Relaxed structures from a DFT study of Cr on Mo's site in free-standing monolayer MoSSe (Janus 2H)

They can include metastable forms and reference structures, such as a clean host or a free molecule. Learned potentials proposed many of the starting structures, and made any amorphous part.

A slab (CrMo35S36Se36, charge +1, net moment 3 μB), relaxed in HSE06:
108
Lattice="19.289 0 0 -9.6445 16.7047 0 0 0 19" pbc="T T F"
Se 3.213 1.849 7.909
Se 6.43 1.858 7.891
Se 9.639 1.863 7.885
Se 12.846 1.864 7.896
Se 16.053 1.867 7.93
Se -1.612 4.647 7.883
Se 1.601 4.617 7.898
Se 4.821 4.636 7.893
Se 8.033 4.645 7.886
Se 11.243 4.647 7.888
Se 14.454 4.647 7.894
Se -3.218 7.423 7.883
Se 0.004 7.416 7.885
Se 3.217 7.416 7.884
Se 6.431 7.426 7.886
Se 9.64 7.431 7.89
Se 12.851 7.429 7.885
Se -4.818 10.201 7.883
Se -1.601 10.202 7.876
Se 1.613 10.203 7.878
Se 4.829 10.207 7.888
Se 8.044 10.221 7.899
Se 11.245 10.217 7.894
Se -6.399 12.974 7.887
Se -3.198 12.986 7.879
Se 0.007 12.99 7.877
Se 3.216 12.993 7.887
Se 6.424 13 7.895
Se 9.644 13.027 7.937
Se -7.998 15.758 7.944
Se -4.798 15.773 7.893
Se -1.598 15.777 7.88
Se 1.603 15.781 7.883
Se 4.806 15.779 7.885
Se -0.027 1.791 7.975
Se 8.051 15.814 7.998
Mo 9.643 0.002 9.567
Mo 12.843 0.001 9.577
Mo 15.978 0.01 9.619
Mo 1.62 2.779 9.6
Mo 4.825 2.782 9.581
Mo 8.035 2.789 9.571
Mo 11.239 2.79 9.574
Mo 14.441 2.801 9.59
Mo 17.638 2.848 9.611
Mo -0.005 5.563 9.575
Mo 3.212 5.564 9.573
Mo 6.429 5.571 9.572
Mo 9.638 5.574 9.571
Mo 12.849 5.579 9.573
Mo 16.067 5.576 9.574
Mo 1.611 8.349 9.564
Mo 4.823 8.349 9.569
Mo -1.606 8.351 9.563
Mo 8.033 8.358 9.574
Mo 11.25 8.359 9.573
Mo 14.465 8.351 9.567
Mo -6.423 11.126 9.574
Mo -3.204 11.13 9.562
Mo 0.005 11.132 9.56
Mo 3.215 11.133 9.566
Mo 6.432 11.141 9.578
Mo 9.65 11.146 9.591
Mo -7.956 13.894 9.61
Mo -4.796 13.908 9.572
Mo -1.596 13.918 9.563
Mo 1.605 13.921 9.565
Mo 4.817 13.925 9.578
Mo 7.984 13.905 9.621
Mo -6.384 16.698 9.599
Mo -3.194 16.703 9.573
Cr -9.512 16.654 9.651
S -0.026 1.814 11.068
S 3.23 1.858 11.114
S 6.44 1.856 11.092
S 9.637 1.858 11.088
S 12.831 1.861 11.097
S 16.04 1.879 11.115
S 1.605 4.641 11.098
S 4.824 4.645 11.091
S 8.034 4.645 11.089
S 11.241 4.648 11.089
S -1.616 4.682 11.115
S 14.451 4.663 11.097
S -3.216 7.433 11.084
S 0.002 7.428 11.081
S 3.214 7.423 11.085
S 6.427 7.425 11.089
S 9.641 7.428 11.088
S 12.856 7.432 11.089
S -4.808 10.2 11.084
S -1.599 10.205 11.079
S 1.608 10.205 11.08
S 4.818 10.204 11.086
S 8.038 10.208 11.098
S 11.256 10.205 11.098
S -6.371 12.958 11.108
S -3.19 12.981 11.085
S 0.005 12.986 11.08
S 3.204 12.986 11.084
S 6.396 12.98 11.114
S 9.652 13.011 11.107
S -7.964 15.737 11.116
S -4.774 15.763 11.1
S -1.593 15.77 11.086
S 1.593 15.773 11.088
S 4.769 15.764 11.124
S 8.054 15.812 11.067

A slab (CrMo35S36Se36), relaxed in HSE06:
108
Lattice="19.289 0 0 -9.6445 16.7047 0 0 0 19" pbc="T T F"
Se 0.001 1.822 7.944
Se 3.211 1.853 7.909
Se 6.428 1.856 7.9
Se 9.645 1.856 7.897
Se 12.861 1.856 7.9
Se 16.078 1.854 7.909
Se -1.605 4.641 7.897
Se 1.604 4.64 7.898
Se 4.821 4.638 7.899
Se 8.037 4.64 7.898
Se 11.252 4.64 7.898
Se 14.468 4.639 7.9
Se -3.215 7.424 7.896
Se 0 7.425 7.896
Se 3.215 7.423 7.896
Se 6.43 7.424 7.897
Se 9.644 7.425 7.897
Se 12.859 7.424 7.897
Se -4.823 10.208 7.896
Se -1.607 10.208 7.894
Se 1.608 10.208 7.894
Se 4.823 10.209 7.896
Se 8.038 10.21 7.9
Se 11.251 10.21 7.9
Se -6.427 12.994 7.898
Se -3.214 12.992 7.896
Se 0 12.993 7.894
Se 3.215 12.992 7.896
Se 6.429 12.995 7.898
Se 9.645 12.997 7.908
Se -8.065 15.793 7.944
Se -4.823 15.774 7.897
Se -1.608 15.777 7.896
Se 1.608 15.777 7.896
Se 4.824 15.774 7.898
Se 8.067 15.794 7.944
Cr 0.001 0 9.601
Mo 6.431 -0.002 9.581
Mo 9.645 0 9.579
Mo 12.858 -0.001 9.581
Mo 16.057 -0.001 9.593
Mo -1.615 2.8 9.593
Mo 1.615 2.8 9.593
Mo 4.824 2.785 9.585
Mo 8.038 2.784 9.58
Mo 11.252 2.784 9.58
Mo 14.465 2.785 9.585
Mo -3.214 5.57 9.581
Mo 0 5.571 9.581
Mo 3.214 5.569 9.581
Mo 6.429 5.568 9.58
Mo 9.644 5.568 9.579
Mo 12.859 5.569 9.58
Mo -4.822 8.352 9.579
Mo -1.608 8.354 9.578
Mo 1.608 8.353 9.577
Mo 4.822 8.352 9.578
Mo 8.037 8.352 9.58
Mo 11.252 8.352 9.58
Mo -6.428 11.136 9.581
Mo -3.213 11.135 9.578
Mo 0 11.136 9.576
Mo 3.214 11.136 9.578
Mo 6.428 11.136 9.581
Mo 9.644 11.135 9.585
Mo -8.026 13.906 9.593
Mo -4.819 13.919 9.582
Mo -1.606 13.92 9.578
Mo 1.607 13.92 9.577
Mo 4.82 13.919 9.581
Mo 8.028 13.906 9.593
Mo -6.411 16.703 9.593
S 0 1.825 11.071
S 3.217 1.857 11.106
S 6.433 1.855 11.098
S 9.645 1.855 11.095
S 12.856 1.855 11.097
S 16.072 1.858 11.106
S 4.823 4.643 11.098
S 8.037 4.64 11.095
S 11.251 4.64 11.095
S 14.466 4.643 11.098
S -1.606 4.652 11.104
S 1.606 4.651 11.104
S -3.214 7.427 11.095
S 0 7.429 11.094
S 3.214 7.427 11.094
S 6.429 7.425 11.095
S 9.644 7.424 11.096
S 12.86 7.425 11.095
S -4.82 10.207 11.095
S -1.606 10.209 11.093
S 1.607 10.209 11.093
S 4.82 10.207 11.094
S 8.035 10.206 11.098
S 11.254 10.206 11.098
S -6.418 12.987 11.104
S -3.21 12.99 11.094
S 0.001 12.991 11.093
S 3.211 12.99 11.094
S 6.42 12.988 11.104
S 9.645 12.99 11.106
S -8.062 15.791 11.072
S -4.812 15.77 11.104
S -1.605 15.775 11.095
S 1.606 15.775 11.095
S 4.813 15.77 11.104
S 8.064 15.792 11.07

A slab (CrMo35S36Se36, net moment 2 μB), relaxed in HSE06:
108
Lattice="19.289 0 0 -9.6445 16.7047 0 0 0 19" pbc="T T F"
Se 3.206 1.848 7.905
Se 6.427 1.856 7.891
Se 9.64 1.859 7.889
Se 12.852 1.86 7.897
Se 16.065 1.862 7.928
Se 1.601 4.627 7.897
Se 4.817 4.636 7.895
Se 8.033 4.642 7.891
Se 11.247 4.643 7.893
Se 14.46 4.644 7.897
Se -1.609 4.651 7.885
Se -3.216 7.425 7.888
Se 0.004 7.421 7.891
Se 3.216 7.42 7.89
Se 6.429 7.425 7.89
Se 9.641 7.427 7.891
Se 12.855 7.426 7.889
Se -4.818 10.204 7.885
Se -1.602 10.205 7.883
Se 1.613 10.205 7.885
Se 4.827 10.21 7.89
Se 8.039 10.215 7.896
Se 11.251 10.211 7.892
Se -6.415 12.982 7.89
Se -3.204 12.987 7.883
Se 0.006 12.99 7.883
Se 3.22 12.991 7.89
Se 6.438 13.005 7.897
Se 9.648 13.003 7.905
Se -8.013 15.762 7.908
Se -4.806 15.77 7.89
Se -1.601 15.775 7.884
Se 1.606 15.778 7.888
Se 4.811 15.772 7.884
Se -0.021 1.802 7.975
Se 8.073 15.821 7.975
Mo 9.643 -0.001 9.57
Mo 12.85 -0.002 9.577
Mo 1.616 2.791 9.594
Mo 4.822 2.779 9.579
Mo 8.034 2.785 9.573
Mo 11.243 2.786 9.576
Mo 14.448 2.795 9.589
Mo -1.645 2.852 9.608
Mo -3.218 5.577 9.577
Mo -0.003 5.568 9.578
Mo 3.21 5.567 9.576
Mo 6.427 5.569 9.574
Mo 9.639 5.571 9.573
Mo 12.854 5.575 9.576
Mo -4.822 8.353 9.57
Mo -1.606 8.353 9.569
Mo 1.611 8.353 9.57
Mo 4.822 8.352 9.572
Mo 8.035 8.354 9.574
Mo 11.25 8.355 9.573
Mo -6.42 11.127 9.572
Mo -3.207 11.132 9.566
Mo 0.005 11.134 9.566
Mo 3.217 11.133 9.57
Mo 6.428 11.141 9.576
Mo 9.649 11.139 9.579
Mo -8.009 13.9 9.586
Mo -4.805 13.91 9.571
Mo -1.599 13.916 9.566
Mo 1.607 13.919 9.569
Mo 4.821 13.924 9.577
Mo 8.036 13.909 9.595
Cr -9.504 16.622 9.616
Mo -6.398 16.69 9.586
Mo -3.202 16.701 9.572
Mo 6.352 16.703 9.607
S -0.019 1.8 11.046
S 8.075 15.821 11.047
S 3.219 1.848 11.102
S 6.433 1.852 11.09
S 9.638 1.855 11.089
S 12.84 1.856 11.097
S 16.053 1.868 11.107
S 1.605 4.644 11.101
S 4.821 4.64 11.09
S 8.033 4.641 11.089
S 11.244 4.644 11.09
S -1.612 4.682 11.117
S 14.457 4.657 11.097
S -3.215 7.434 11.088
S 0.003 7.431 11.086
S 3.215 7.426 11.089
S 6.428 7.425 11.089
S 9.642 7.427 11.089
S 12.857 7.43 11.089
S -4.812 10.205 11.086
S -1.601 10.207 11.084
S 1.609 10.208 11.085
S 4.821 10.208 11.089
S 8.036 10.21 11.09
S 11.258 10.207 11.091
S -6.402 12.974 11.094
S -3.2 12.984 11.085
S 0.004 12.988 11.084
S 3.211 12.987 11.086
S 6.424 12.993 11.101
S 9.654 12.992 11.102
S -7.986 15.747 11.108
S -4.792 15.762 11.093
S -1.6 15.77 11.086
S 1.598 15.772 11.088
S 4.784 15.759 11.117

A slab (CrMo35S36Se36, charge +2), relaxed in HSE06:
108
Lattice="19.289 0 0 -9.6445 16.7047 0 0 0 19" pbc="T T F"
Se -0.002 1.782 7.944
Se 3.213 1.858 7.894
Se 6.432 1.853 7.897
Se 9.641 1.853 7.897
Se 12.862 1.86 7.899
Se 16.081 1.852 7.897
Se -1.601 4.631 7.896
Se 1.607 4.624 7.897
Se 4.818 4.636 7.898
Se 8.037 4.643 7.897
Se 11.256 4.637 7.898
Se 14.465 4.636 7.899
Se -3.21 7.417 7.899
Se -0.002 7.416 7.899
Se 3.215 7.424 7.898
Se 6.434 7.422 7.897
Se 9.642 7.422 7.897
Se 12.86 7.428 7.897
Se -4.828 10.208 7.898
Se -1.607 10.211 7.897
Se 1.613 10.205 7.898
Se 4.822 10.208 7.898
Se 8.038 10.214 7.898
Se 11.255 10.208 7.897
Se -6.436 13.006 7.897
Se -3.214 12.992 7.897
Se -0.002 12.991 7.897
Se 3.22 12.998 7.899
Se 6.443 13.001 7.897
Se 9.641 12.992 7.894
Se -8.085 15.804 7.938
Se -4.837 15.775 7.897
Se -1.61 15.781 7.898
Se 1.616 15.775 7.9
Se 4.833 15.775 7.897
Se 8.099 15.815 7.944
Mo 3.203 0.015 9.582
Mo 12.869 0.011 9.582
Mo 16.074 0 9.585
Mo -1.607 2.784 9.585
Mo 1.597 2.764 9.584
Mo 4.829 2.776 9.582
Mo 8.036 2.792 9.581
Mo 11.244 2.777 9.582
Mo 14.479 2.777 9.584
Mo 0.01 5.552 9.582
Mo 3.212 5.571 9.581
Mo 6.422 5.563 9.581
Mo 9.653 5.563 9.582
Mo 12.861 5.578 9.582
Mo 16.069 5.554 9.582
Mo -4.814 8.347 9.582
Mo 1.6 8.344 9.582
Mo 4.832 8.347 9.581
Mo 11.244 8.349 9.581
Mo -1.606 8.36 9.582
Mo 8.038 8.361 9.581
Mo -3.224 11.132 9.581
Mo 0.009 11.131 9.581
Mo 3.219 11.147 9.582
Mo 6.425 11.137 9.581
Mo 9.655 11.134 9.582
Mo -6.434 11.152 9.581
Mo -4.819 13.918 9.582
Mo -1.608 13.931 9.581
Mo 1.601 13.915 9.582
Mo 4.841 13.919 9.583
Mo 8.05 13.939 9.584
Mo 11.233 13.923 9.582
Cr -9.622 16.691 9.57
Mo -3.23 16.7 9.581
Mo 0.009 16.7 9.582
S -0.002 1.768 11.043
S -8.095 15.81 11.047
S 8.112 15.822 11.044
S 3.214 1.859 11.106
S 6.433 1.852 11.099
S 9.64 1.853 11.099
S 12.86 1.861 11.099
S 16.082 1.851 11.106
S -1.601 4.633 11.101
S 1.609 4.624 11.1
S 4.817 4.635 11.098
S 8.037 4.644 11.098
S 11.257 4.637 11.098
S 14.463 4.637 11.099
S -3.209 7.417 11.097
S -0.003 7.416 11.097
S 3.216 7.425 11.098
S 6.435 7.421 11.099
S 9.641 7.422 11.098
S 12.86 7.43 11.099
S -4.829 10.208 11.097
S -1.607 10.213 11.097
S 1.614 10.204 11.097
S 4.822 10.207 11.098
S 8.038 10.215 11.098
S 11.257 10.207 11.099
S -6.437 13.007 11.098
S -3.213 12.991 11.097
S -0.004 12.99 11.098
S 3.22 12.999 11.097
S 6.445 12.999 11.1
S 9.642 12.991 11.106
S -4.838 15.775 11.098
S -1.611 15.783 11.097
S 1.616 15.775 11.097
S 4.831 15.774 11.101

A slab (CrMo35S36Se36, charge -1, net moment 1 μB), relaxed in r2SCAN+rVV10:
108
Lattice="19.4219 0 0 -9.7109 16.8198 0 0 0 19" pbc="T T F"
Se 3.261 1.883 7.89
Se 6.485 1.87 7.891
Se 9.718 1.868 7.891
Se 12.954 1.863 7.895
Se 16.196 1.856 7.901
Se -1.605 4.647 7.896
Se 1.619 4.666 7.882
Se 4.862 4.681 7.891
Se 8.099 4.676 7.892
Se 11.337 4.672 7.894
Se 14.575 4.664 7.897
Se -3.235 7.467 7.895
Se -0.002 7.466 7.894
Se 3.235 7.475 7.888
Se 6.477 7.481 7.891
Se 9.715 7.481 7.894
Se 12.951 7.477 7.895
Se -4.862 10.284 7.895
Se -1.625 10.275 7.89
Se 1.611 10.274 7.888
Se 4.849 10.276 7.889
Se 8.091 10.286 7.894
Se 11.328 10.29 7.898
Se -6.488 13.107 7.897
Se -3.245 13.084 7.894
Se -0.007 13.077 7.888
Se 3.226 13.075 7.889
Se 6.459 13.076 7.889
Se 9.707 13.098 7.901
Se -4.86 15.889 7.884
Se -1.62 15.883 7.888
Se 1.614 15.88 7.889
Se 4.843 15.875 7.889
Se 8.091 15.885 7.924
Se 0.024 1.788 7.954
Se -8.15 15.946 7.954
Mo 3.287 0.043 9.589
Mo 1.68 2.826 9.589
Mo 4.874 2.814 9.583
Mo 8.103 2.805 9.58
Mo 11.336 2.801 9.582
Mo 14.571 2.794 9.586
Mo 17.807 2.791 9.592
Mo -3.226 5.597 9.585
Mo 0.007 5.597 9.584
Mo 3.231 5.614 9.579
Mo 6.48 5.615 9.58
Mo 9.717 5.61 9.582
Mo 12.955 5.606 9.584
Mo -4.854 8.41 9.584
Mo -1.619 8.407 9.582
Mo 1.617 8.408 9.579
Mo 4.852 8.411 9.579
Mo 8.094 8.416 9.582
Mo 11.333 8.415 9.584
Mo -6.477 11.227 9.585
Mo -3.239 11.213 9.582
Mo -0.006 11.209 9.579
Mo 3.228 11.208 9.579
Mo 6.462 11.21 9.582
Mo 9.706 11.221 9.586
Mo -8.1 14.027 9.592
Mo -4.86 14.027 9.585
Mo -1.62 14.015 9.579
Mo 1.61 14.01 9.579
Mo 4.84 14.007 9.582
Mo 8.064 14 9.59
Mo -3.233 16.812 9.579
Mo -0.001 16.815 9.58
Mo 3.229 16.811 9.583
Mo 6.445 16.803 9.59
Cr 9.611 16.763 9.598
S 0.025 1.785 11.046
S -8.151 15.95 11.046
S 3.27 1.888 11.117
S 6.489 1.867 11.1
S 9.716 1.866 11.103
S 12.949 1.861 11.106
S 16.19 1.857 11.111
S -1.605 4.656 11.11
S 1.625 4.678 11.118
S 4.86 4.686 11.1
S 8.098 4.675 11.102
S 11.335 4.672 11.104
S 14.573 4.667 11.106
S -3.234 7.47 11.105
S 0 7.471 11.102
S 3.234 7.478 11.103
S 6.474 7.481 11.102
S 9.714 7.48 11.104
S 12.951 7.477 11.106
S -4.858 10.284 11.105
S -1.622 10.276 11.104
S 1.611 10.275 11.102
S 4.845 10.275 11.104
S 8.087 10.283 11.105
S 11.329 10.287 11.106
S -6.48 13.101 11.11
S -3.24 13.083 11.102
S -0.006 13.077 11.102
S 3.223 13.073 11.104
S 6.451 13.071 11.112
S 9.704 13.092 11.112
S -4.847 15.889 11.117
S -1.617 15.881 11.104
S 1.611 15.877 11.104
S 4.835 15.87 11.113
S 8.086 15.881 11.087

A slab (CrMo35S36Se36, charge -1, net moment 3 μB), relaxed in r2SCAN+rVV10:
108
Lattice="19.4219 0 0 -9.7109 16.8198 0 0 0 19" pbc="T T F"
Se 3.25 1.873 7.891
Se 6.479 1.871 7.885
Se 9.714 1.87 7.882
Se 12.955 1.869 7.891
Se 16.201 1.856 7.93
Se -1.609 4.684 7.875
Se 1.617 4.657 7.887
Se 4.857 4.675 7.888
Se 8.095 4.674 7.885
Se 11.333 4.673 7.887
Se 14.572 4.668 7.892
Se -3.236 7.476 7.883
Se 0.005 7.473 7.884
Se 3.237 7.472 7.881
Se 6.476 7.478 7.884
Se 9.713 7.479 7.885
Se 12.949 7.476 7.884
Se -4.854 10.279 7.878
Se -1.617 10.275 7.874
Se 1.618 10.274 7.876
Se 4.855 10.276 7.88
Se 8.094 10.285 7.888
Se 11.329 10.285 7.886
Se -6.469 13.085 7.882
Se -3.233 13.079 7.877
Se 0 13.077 7.873
Se 3.231 13.072 7.879
Se 6.47 13.081 7.886
Se 9.712 13.097 7.894
Se -8.091 15.897 7.91
Se -4.846 15.884 7.877
Se -1.615 15.883 7.875
Se 1.611 15.882 7.879
Se 4.826 15.866 7.87
Se -0.004 1.787 7.989
Se 8.084 15.9 7.95
Mo 3.296 0.023 9.584
Mo 1.67 2.818 9.595
Mo 4.867 2.808 9.58
Mo 8.099 2.804 9.573
Mo 11.331 2.801 9.576
Mo 14.563 2.806 9.59
Mo -1.623 2.886 9.611
Mo -3.232 5.615 9.578
Mo 0.003 5.611 9.579
Mo 3.232 5.613 9.576
Mo 6.477 5.611 9.575
Mo 9.713 5.609 9.574
Mo 12.952 5.61 9.576
Mo -4.853 8.414 9.571
Mo -1.615 8.414 9.569
Mo 1.622 8.412 9.571
Mo 4.853 8.41 9.572
Mo 8.094 8.414 9.574
Mo 11.332 8.413 9.574
Mo -6.465 11.213 9.572
Mo -3.231 11.21 9.566
Mo 0 11.21 9.565
Mo 3.232 11.206 9.569
Mo 6.464 11.21 9.576
Mo 9.713 11.219 9.578
Mo -8.075 14.002 9.583
Mo -4.843 14.014 9.57
Mo -1.613 14.012 9.565
Mo 1.612 14.009 9.567
Mo 4.838 14.007 9.575
Mo 8.077 13.992 9.589
Cr 9.767 16.675 9.622
Mo -3.224 16.81 9.57
Mo -0.002 16.816 9.57
Mo 3.221 16.81 9.576
Mo 6.376 16.782 9.604
S -0.005 1.787 11.03
S 3.267 1.872 11.115
S 6.487 1.863 11.094
S 9.712 1.865 11.095
S 12.94 1.863 11.102
S 16.188 1.857 11.102
S -1.612 4.718 11.13
S 1.624 4.679 11.113
S 4.858 4.682 11.096
S 8.095 4.673 11.095
S 11.331 4.673 11.096
S 14.568 4.681 11.103
S -3.235 7.487 11.095
S 0.005 7.485 11.094
S 3.236 7.48 11.097
S 6.474 7.479 11.095
S 9.713 7.479 11.096
S 12.951 7.48 11.096
S -4.848 10.28 11.093
S -1.615 10.28 11.092
S 1.615 10.278 11.093
S 4.848 10.275 11.097
S 8.091 10.281 11.096
S 11.335 10.282 11.095
S -6.456 13.077 11.099
S -3.227 13.077 11.09
S -0.002 13.075 11.091
S 3.222 13.068 11.094
S 6.456 13.071 11.106
S 9.716 13.086 11.105
S -8.064 15.885 11.09
S -4.828 15.877 11.104
S -1.612 15.877 11.093
S 1.604 15.875 11.095
S 4.798 15.852 11.124
S 8.081 15.896 11.066

A slab (CrMo35S36Se36, charge -1, net moment 1 μB), relaxed in HSE06:
108
Lattice="19.289 0 0 -9.6445 16.7047 0 0 0 19" pbc="T T F"
Se 16.091 1.844 7.911
Se 3.248 1.875 7.898
Se 6.445 1.86 7.898
Se 9.653 1.857 7.896
Se 12.867 1.852 7.899
Se -1.592 4.622 7.9
Se 1.613 4.634 7.89
Se 8.046 4.645 7.898
Se 11.261 4.642 7.899
Se 14.477 4.633 7.903
Se 4.834 4.652 7.898
Se -3.212 7.418 7.9
Se 0 7.416 7.899
Se 3.214 7.424 7.893
Se 6.435 7.431 7.896
Se 9.65 7.431 7.899
Se 12.864 7.427 7.899
Se -4.826 10.214 7.899
Se -1.613 10.205 7.895
Se 1.599 10.203 7.893
Se 4.814 10.204 7.893
Se 8.038 10.216 7.899
Se 11.251 10.221 7.902
Se -6.438 13.015 7.9
Se -3.222 12.996 7.899
Se -0.008 12.988 7.893
Se 3.2 12.984 7.892
Se 6.408 12.98 7.893
Se 9.642 13.013 7.91
Se -4.825 15.785 7.89
Se -1.608 15.776 7.893
Se 1.6 15.772 7.894
Se 4.801 15.764 7.893
Se 8.007 15.759 7.918
Se 0.027 1.784 7.958
Se -8.086 15.836 7.958
Mo 3.271 0.051 9.588
Mo -1.598 2.785 9.592
Mo 1.68 2.808 9.588
Mo 4.848 2.799 9.582
Mo 8.051 2.788 9.578
Mo 11.26 2.783 9.579
Mo 14.472 2.776 9.584
Mo -3.204 5.562 9.582
Mo 0.008 5.561 9.582
Mo 3.214 5.578 9.577
Mo 6.44 5.579 9.578
Mo 9.653 5.573 9.579
Mo 12.867 5.569 9.58
Mo -4.82 8.354 9.58
Mo -1.607 8.351 9.579
Mo 1.607 8.352 9.577
Mo 4.819 8.353 9.577
Mo 8.04 8.36 9.579
Mo 11.257 8.359 9.58
Mo -6.429 11.149 9.581
Mo -3.216 11.137 9.578
Mo -0.006 11.133 9.576
Mo 3.204 11.131 9.575
Mo 6.416 11.129 9.579
Mo 9.64 11.145 9.583
Mo -8.032 13.928 9.591
Mo -4.825 13.931 9.581
Mo -1.608 13.92 9.576
Mo 1.597 13.914 9.575
Mo 4.799 13.907 9.577
Mo 7.996 13.899 9.587
Cr 9.53 16.639 9.602
Mo -3.207 16.699 9.577
Mo -0.001 16.702 9.577
Mo 3.202 16.697 9.579
Mo 6.391 16.68 9.587
S 0.027 1.783 11.044
S -8.086 15.837 11.044
S 12.861 1.85 11.096
S 16.083 1.843 11.098
S 3.257 1.88 11.11
S 6.45 1.856 11.092
S 9.653 1.854 11.093
S -1.594 4.633 11.103
S 1.619 4.649 11.109
S 8.046 4.645 11.093
S 11.259 4.641 11.094
S 14.475 4.636 11.095
S 4.832 4.658 11.092
S -3.211 7.421 11.094
S 0.002 7.422 11.092
S 3.214 7.428 11.094
S 6.432 7.432 11.093
S 9.649 7.43 11.094
S 12.864 7.427 11.095
S -4.823 10.213 11.094
S -1.61 10.207 11.094
S 1.6 10.205 11.093
S 4.811 10.204 11.094
S 8.033 10.213 11.095
S 11.252 10.218 11.095
S -6.429 13.008 11.102
S -3.216 12.995 11.092
S -0.007 12.988 11.093
S 3.197 12.982 11.094
S 6.398 12.975 11.102
S 9.638 13.006 11.098
S -4.809 15.782 11.108
S -1.604 15.774 11.094
S 1.597 15.769 11.094
S 4.791 15.758 11.102
S 7.998 15.754 11.092

A slab (CrMo35S36Se36, charge -1, net moment 3 μB), relaxed in HSE06:
108
Lattice="19.289 0 0 -9.6445 16.7047 0 0 0 19" pbc="T T F"
Se 16.087 1.845 7.939
Se 3.235 1.862 7.901
Se 6.438 1.86 7.892
Se 9.648 1.859 7.889
Se 12.863 1.857 7.899
Se -1.598 4.648 7.885
Se 1.608 4.626 7.894
Se 4.826 4.647 7.895
Se 8.04 4.645 7.892
Se 11.255 4.643 7.895
Se 14.471 4.637 7.9
Se -3.214 7.424 7.891
Se 0.004 7.42 7.892
Se 3.215 7.422 7.888
Se 6.432 7.429 7.891
Se 9.646 7.43 7.892
Se 12.86 7.426 7.892
Se -4.821 10.209 7.887
Se -1.607 10.204 7.883
Se 1.605 10.203 7.883
Se 4.819 10.205 7.887
Se 8.038 10.218 7.896
Se 11.251 10.217 7.894
Se -6.423 12.996 7.891
Se -3.211 12.99 7.885
Se -0.002 12.987 7.881
Se 3.205 12.982 7.887
Se 6.42 12.99 7.894
Se 9.645 13.013 7.907
Se -8.028 15.788 7.917
Se -4.81 15.777 7.885
Se -1.604 15.774 7.882
Se 1.597 15.773 7.886
Se 4.787 15.757 7.878
Se 0 1.779 7.991
Se 8.013 15.785 7.954
Mo 3.283 0.028 9.585
Mo 1.668 2.803 9.595
Mo 4.839 2.793 9.579
Mo 8.046 2.787 9.572
Mo 11.252 2.783 9.575
Mo 14.459 2.789 9.59
Mo -1.614 2.86 9.61
Mo -3.211 5.575 9.579
Mo 0.001 5.571 9.579
Mo 3.211 5.578 9.575
Mo 6.435 5.576 9.574
Mo 9.647 5.573 9.574
Mo 12.862 5.573 9.576
Mo -4.82 8.356 9.571
Mo -1.605 8.355 9.569
Mo 1.61 8.354 9.57
Mo 4.819 8.354 9.571
Mo 8.038 8.358 9.573
Mo 11.254 8.357 9.573
Mo -6.42 11.136 9.573
Mo -3.209 11.133 9.567
Mo -0.001 11.133 9.565
Mo 3.207 11.129 9.569
Mo 6.416 11.132 9.575
Mo 9.646 11.144 9.579
Mo -8.012 13.908 9.586
Mo -4.809 13.918 9.571
Mo -1.602 13.917 9.565
Mo 1.598 13.913 9.567
Mo 4.799 13.91 9.575
Mo 8.01 13.894 9.591
Cr 9.69 16.557 9.628
Mo -3.199 16.696 9.57
Mo -0.003 16.702 9.569
Mo 3.195 16.695 9.576
Mo 6.322 16.669 9.605
S 0.001 1.78 11.031
S 16.073 1.847 11.095
S 3.252 1.863 11.107
S 6.446 1.852 11.086
S 9.645 1.853 11.087
S 12.848 1.852 11.095
S 8.04 4.644 11.087
S 11.252 4.643 11.088
S -1.602 4.683 11.122
S 1.615 4.651 11.107
S 4.827 4.654 11.088
S 14.466 4.65 11.097
S -3.213 7.434 11.088
S 0.004 7.432 11.087
S 3.214 7.43 11.09
S 6.43 7.431 11.087
S 9.646 7.43 11.088
S 12.861 7.431 11.089
S -4.814 10.209 11.086
S -1.605 10.208 11.084
S 1.602 10.207 11.085
S 4.812 10.204 11.089
S 8.034 10.213 11.089
S 11.257 10.213 11.088
S -6.408 12.986 11.094
S -3.204 12.987 11.084
S -0.003 12.985 11.083
S 3.196 12.978 11.087
S 6.404 12.978 11.101
S 9.648 13 11.096
S 4.757 15.742 11.119
S -7.998 15.774 11.093
S -4.789 15.769 11.098
S -1.6 15.769 11.086
S 1.59 15.766 11.087
S 8.006 15.78 11.071
